First-principles data

Ca3SeTe2 in P-3m1, No. 164
functional: hybrid DFT (HSE06)
calculated bandgap: 2.32 eV

Al8Fe4U in I4/mmm, No. 139
functional: hybrid DFT (HSE06)
calculated bandgap: 0.00 eV

Ru3Nb2Ta3 in Cmmm, No. 65
functional: WC
calculated bandgap: 0.00 eV

TaAuF6 in R-3, No. 148
functional: DFT (r2SCAN)
calculated bandgap: 2.12 eV

Co3Ru4Mo in Cmm2, No. 35, external pressure of 3 GPa
functional: DFT (r2SCAN)
calculated bandgap: 0.00 eV

SiGe5O12 in Cm, No. 8, external pressure of 6 GPa
functional: HSE03
calculated bandgap: 5.32 eV

CoNiAl12 in P-1, +2.4% uniaxial strain along [001], other dimensions held
functional: hybrid DFT (HSE06)
calculated bandgap: 0.00 eV

Cu3AsS4 in P-43m, No. 215, +1% (111) biaxial strain
functional: hybrid DFT (HSE06)
calculated bandgap: 0.00 eV
observed: unstrained Cu3AsS4 (phase not stated): band gap = 1.24 eV (298 K)